First-principles data

4H-carborundum (P6_3mc, #186), B_C–Ge_Si center, 4H polytype, charge +1, spin 1, on the hexagonal site of Si and the quasi-cubic site of C, about C1 symmetry, nucleus: Si with 3 C at 1.87 to 1.88 Å and 1 B at 2.00 Å, 2.0 Å from the atom with the most spin
functional: DD-PBE0 on HSE06 geometries
remark: the ground state is unsure; the isotropic part lacks core polarization
Fermi-contact hyperfine coupling a for silicon-29: 2.64 MHz
silicon-29 dipolar hyperfine coupling constant (A∥ − A_iso)/2: -7.69 MHz